Simulation summary

Crystal & Symmetry & Case & Functional & Result \\
\hline
MoRh6Ir2 & C2/m & - & DFT-r2SCAN & elastic constant C$_{44}$ 216 GPa; elastic constant C$_{55}$ 161 GPa; elastic constant C$_{66}$ 213 GPa; elastic constant C$_{15}$ 35.2 GPa; elastic constant C$_{25}$ 7.8 GPa; elastic constant C$_{35}$ -40.9 GPa \\
LiSrLuS$_{3}$ & C2/m & - & DFT-r2SCAN & electron effective mass along the b axis 0.28 m₀; m$_{e}$* along c 0.39 m₀; effective mass of electrons normal to the (100) plane 0.91 m₀ \\
MnIr$_{7}$ & Fm-3m & - & DFT-r2SCAN & plasma frequency 6.91 eV; RMS Fermi velocity 5.77 ×10⁵ m/s; figure of merit ρ$_{0λ}$ 6.53 ×10⁻¹⁶ Ω m² \\
BaMg4Ga & Pmma & - & DFT-r2SCAN & abs. cross section per particle volume (small sphere in water, 400–700 nm) 12 μm²/μm³; abs. cross section per particle volume (small sphere in water, 700–1350 nm) 3.6 μm²/μm³ \\
SnSbAs & Imm2 & 121Sb Mössbauer spectrum & r2SCAN+rVV10 & mean isomer shift δ with respect to InSb -2.44 mm/s \\
AuSnTe & Pca2$_{1}$ & - & r2SCAN+rVV10 & L* value 80; CIELAB a* (+ red, − green) 2; CIELAB b* (+ yellow, − blue) -1; chroma (C*$_{ab}$) 2 \\
Zr$_{2}$CuGeSi$_{3}$ & Cmcm & - & DFT-r2SCAN & Fermi-level density of states 0.27 per eV per atom \\
KFe(SO$_{4}$)$_{2}$ & C2/m & - & r2SCAN+U & bulk modulus K 38 GPa \\
Zr2Pd2Cu2GaAl & P-4m2 & - & DFT-r2SCAN & minimum palladium–aluminum bond distance d$_{min}$ 2.72 angstrom; minimum zirconium–palladium bond distance d$_{min}$ 2.72 angstrom; minimum zirconium–copper bond distance d$_{min}$ 2.73 angstrom; minimum copper–gallium bond distance d$_{min}$ 2.74 angstrom \\
Rb2UCl6 & C2/m & - & r2SCAN+U shifted to the HSE06 gap & direct absorption onset at α = 1 μm⁻¹ 4.95 eV; calculated optical absorption onset relative to E$_{g}$ 1.73 eV; direct absorption onset at α = 10 μm⁻¹ 5.55 eV; direct absorption coefficient at 589 nm 0.00 per μm; theoretical maximum power conversion efficiency of a 0.5 μm thick solar cell from direct absorption 0.3 % \\
MnTa2O6 & P-31m & - & DFT-HSE06 & largest absolute integrated magnetization in any Mn atomic sphere 4.36 μB \\
YScIrAg & F-43m & - & DFT-r2SCAN & real relative permittivity (n² − k²) at 633 nm -0.60; optical dielectric constant (imaginary part, 633 nm) 13 \\
güggenite (Cu$_{2}$MgO$_{3}$) & - & - & DFT-r2SCAN & hole effective mass along the a axis 0.54 m₀; m$_{h}$* (∥ b) 15 m₀; effective hole mass along the crystallographic c axis 39 m₀ \\
Na$_{2}$GaAlTe$_{4}$ & I-4 & - & r2SCAN+rVV10 & electron eff. mass (ab plane) 1.4 m₀; m$_{e}$* along c 0.65 m₀ \\
AuSeBr & Pnma & - & r2SCAN+rVV10 shifted to the HSE06 gap & long-wavelength refractive index 3.18; electronic dielectric constant 10.1; refractive index n (λ = 589 nm) 4.60; long-wavelength Δn 0.295; birefringence at a wavelength of 589 nm 0.391; direct absorption onset at α = 1 μm⁻¹ 1.66 eV \\
AlP & P42/mnm & - & r2SCAN + SOC & VB spin splitting 0.00 meV; valence-band spin-splitting constant 0.00 eV Å; conduction-band spin splitting 0.00 meV; conduction-band spin-splitting constant α 0.00 eV Å \\
NiMnV4O12 & C2 & - & DFT-HSE06 & largest absolute integrated magnetization in any Mn atomic sphere 4.12 μB; largest absolute integrated magnetization in any Ni atomic sphere 1.72 μB \\
K4HBrCl2 & P2/m & - & r2SCAN+rVV10 & EFG V$_{zz}$ (H) -0.008 ×10²¹ V/m²; η of the EFG at H 0.36; H quadrupolar coupling magnitude 0.0005 MHz; highest H NQR frequency 0.0004 MHz; EFG V$_{zz}$ (Br) 1.49 ×10²¹ V/m²; η of the EFG at Br 0.10 \\
CaCr(PO$_{4}$)$_{2}$ & C2/m & - & r2SCAN+U & 3d-projected electron count per Cr site in the occupied bands 3.9; band center ε_3d − E$_{VBM}$ of occupied Cr states -3.24 eV; 3p-projected electron count per P site in the occupied bands 1.0; band center ε_3p − E$_{VBM}$ of occupied P states -5.32 eV; 2p-projected electron count per O site in the occupied bands 5.0; band center ε_2p − E$_{VBM}$ of occupied O states -3.17 eV \\
CuMnP$_{2}$O$_{7}$ & C2 & - & r2SCAN+U & average on-site plus induced spin moment μ$_{s}$ per Cu 0.90 μB; average on-site plus induced spin moment μ$_{s}$ per Mn 4.9 μB \\
Ti$_{2}$Pd$_{9}$Ag & P4/mmm & - & DFT-r2SCAN & λ at the reflectance dip 530 nm; reflectivity at the bottom of the spectral dip 62 % \\
Na$_{4}$SiO$_{4}$ & P-1 & - & r2SCAN + SOC & VB spin splitting 0.00 meV; valence-band spin-splitting constant 0.00 eV Å; conduction-band spin splitting 0.00 meV; conduction-band spin-splitting constant α 0.00 eV Å \\
Y$_{4}$Rh$_{3}$In & P4/mmm & - & DFT-r2SCAN & λ at the reflectance dip 530 nm; reflectivity at the bottom of the spectral dip 36 % \\
C9H16BF4FeN5O3 & Cc & - & r2SCAN+rVV10 & 2p-projected electron count per F site in the occupied bands 5.6; band center ε_2p − E$_{VBM}$ of occupied F states -3.98 eV \\
Fr3Sr2F7 & I4/mmm & - & DFT-r2SCAN & mean Bader effective charge Q$_{B}$ of Fr 0.92 e; mean Bader effective charge Q$_{B}$ of Sr 1.69 e; mean Bader effective charge Q$_{B}$ of F -0.88 e \\
La$_{3}$AuSnS$_{7}$ & P6$_{3}$ & - & DFT-r2SCAN & rigidity modulus 30.8 GPa; elastic modulus (E) 79.3 GPa; Poisson's ratio σ 0.29; mass per unit volume 5.51 g/cc; bulk modulus 62.0 GPa; universal elastic anisotropy index 0.22 \\
Ta$_{4}$RhIr$_{3}$ & Pmmm & - & DFT-r2SCAN & abs. cross section per particle volume (small sphere in water, 400–700 nm) 8.7 μm²/μm³; abs. cross section per particle volume (small sphere in water, 700–1350 nm) 8.1 μm²/μm³ \\
Cu$_{2}$PuO$_{2}$(PO$_{4}$)$_{2}$ & C2/m & - & DFT-r2SCAN & K/G 2.30; v$_{l}$ 4.97 km s⁻¹; shear wave velocity 2.61 km s⁻¹; average speed of sound 2.92 km s⁻¹; T$_{Debye}$ 369 K; minimum lattice thermal conductivity 1.0 W m-1 K-1 \\
C$_{2}$H$_{16}$B$_{9}$N & P2$_{1}$ & - & r2SCAN+rVV10 & 2p-projected electron count per C site in the occupied bands 2.7; band center ε_2p − E$_{VBM}$ of occupied C states -6.00 eV; 1s-projected electron count per H site in the occupied bands 0.8; band center ε_1s − E$_{VBM}$ of occupied H states -4.27 eV; 2p-projected electron count per B site in the occupied bands 2.4; band center ε_2p − E$_{VBM}$ of occupied B states -3.81 eV \\
FeH$_{2}$I$_{5}$ & P2$_{1}$/m & - & r2SCAN+U+rVV10 & heat of formation -0.07 eV atom⁻¹ \\
Ta$_{2}$NiSe$_{5}$ & Cmcm & - & r2SCAN+rVV10 & 3d-projected electron count per Ni site in the occupied bands 8.8; E$_{F}$-referenced center of mass of the occupied Ni 3d partial DOS -2.23 eV; 5d-projected electron count per Ta site in the occupied bands 3.8; 4p-projected electron count per Se site in the occupied bands 4.4; E$_{F}$-referenced center of mass of the occupied Se 4p partial DOS -3.57 eV \\
KAgF$_{5}$ & C2/m & - & DFT-r2SCAN & net magnetic moment μ 0.00 μB per atom \\